Ba6N3H2I [P-3m1] | G0W0 from r²SCAN (with r²SCAN's spin-orbit coupling added) | calculated lowest direct energy gap at the G0W0 level including spin–orbit interaction 2.08 eV | calculated energy of the minimum direct gap above E$_{g}$ in G₀W₀ with SO coupling 0.03 eV
Cs$_{2}$TlSbI$_{6}$ [I4/m, #87] | G0W0 from r²SCAN (with r²SCAN's spin-orbit coupling added) | calculated lowest direct energy gap at the G0W0 level including spin–orbit interaction 1.48 eV | calculated energy of the minimum direct gap above E$_{g}$ in G₀W₀ with SO coupling 0.00 eV
KAsS$_{2}$ [Cc, #9] | G0W0 from r²SCAN (with r²SCAN's spin-orbit coupling added) | calculated lowest direct energy gap at the G0W0 level including spin–orbit interaction 4.20 eV | calculated energy of the minimum direct gap above E$_{g}$ in G₀W₀ with SO coupling 0.08 eV
ordered KTa$_{0.5}$Nb$_{0.5}$O$_{3}$ [Cm, #8] | G0W0 from r²SCAN (with r²SCAN's spin-orbit coupling added) | calculated lowest direct energy gap at the G0W0 level including spin–orbit interaction 3.96 eV | calculated energy of the minimum direct gap above E$_{g}$ in G₀W₀ with SO coupling 0.25 eV
Ba$_{2}$AsCl [R$\bar{3}$m, #166] | G0W0 from r²SCAN (with r²SCAN's spin-orbit coupling added) | calculated lowest direct energy gap at the G0W0 level including spin–orbit interaction 2.29 eV | calculated energy of the minimum direct gap above E$_{g}$ in G₀W₀ with SO coupling 0.07 eV
KAu(SO$_{4}$)$_{2}$ [C2/c, #15] | G0W0 from r²SCAN (with r²SCAN's spin-orbit coupling added) | calculated lowest direct energy gap at the G0W0 level including spin–orbit interaction 4.28 eV | calculated energy of the minimum direct gap above E$_{g}$ in G₀W₀ with SO coupling 0.09 eV
InHSe2 [Cmc21] | G0W0 from r²SCAN (with r²SCAN's spin-orbit coupling added) | calculated lowest direct energy gap at the G0W0 level including spin–orbit interaction 2.24 eV | calculated energy of the minimum direct gap above E$_{g}$ in G₀W₀ with SO coupling 0.00 eV
Li$_{5}$NbSi$_{2}$O$_{9}$ [P1, #1] | G0W0 from r²SCAN (with r²SCAN's spin-orbit coupling added) | calculated lowest direct energy gap at the G0W0 level including spin–orbit interaction 7.71 eV | calculated energy of the minimum direct gap above E$_{g}$ in G₀W₀ with SO coupling 0.24 eV
InGaS3 [P3m1] | G0W0 from r²SCAN (with r²SCAN's spin-orbit coupling added) | calculated lowest direct energy gap at the G0W0 level including spin–orbit interaction 2.31 eV | calculated energy of the minimum direct gap above E$_{g}$ in G₀W₀ with SO coupling 0.02 eV
Ga3O3(BO3) [P63/m] | G0W0 from r²SCAN (with r²SCAN's spin-orbit coupling added) | calculated lowest direct energy gap at the G0W0 level including spin–orbit interaction 6.23 eV | calculated energy of the minimum direct gap above E$_{g}$ in G₀W₀ with SO coupling 0.25 eV
BaPb$_{2}$S$_{3}$ [Pmmn, #59] | G0W0 from r²SCAN (with r²SCAN's spin-orbit coupling added) | calculated lowest direct energy gap at the G0W0 level including spin–orbit interaction 1.80 eV | calculated energy of the minimum direct gap above E$_{g}$ in G₀W₀ with SO coupling 0.01 eV
Tl3InCl4 [R-3m] | G0W0 from r²SCAN (with r²SCAN's spin-orbit coupling added) | calculated lowest direct energy gap at the G0W0 level including spin–orbit interaction 3.05 eV | calculated energy of the minimum direct gap above E$_{g}$ in G₀W₀ with SO coupling 0.19 eV